{"formula": "AlTaO₄ (aluminum orthotantalate)", "sg": "No. 109", "xc": "r2SCAN meta-GGA", "ε(0)": 29.4}
{"formula": "ordered Mg₀.₂₅Cd₀.₇₅Se", "sg": "No. 215", "xc": "r2SCAN meta-GGA", "ε(0)": 9.0}
{"formula": "FrRb3TeSe", "sg": "I212121", "xc": "r2SCAN meta-GGA", "ε(0)": 6.1}
{"formula": "SrCa₅P₃At₃", "sg": "No. 8", "xc": "r2SCAN meta-GGA", "ε(0)": 11.8}
{"formula": "NaAlAsH", "sg": "No. 186", "case": "at a pressure of 9 GPa", "xc": "PBEsol+D3(BJ)-ATM", "ε(0)": 9.6}
{"formula": "AgLaF₄", "sg": "No. 123", "xc": "DFT (PBEsol)", "ε(0)": 10.3}
{"formula": "Al₂Te₅", "sg": "No. 87", "xc": "r²SCAN+D4", "ε(0)": 19.3}
{"formula": "SrCa3O4", "sg": "Pm-3m", "xc": "r2SCAN meta-GGA", "ε(0)": 18.2}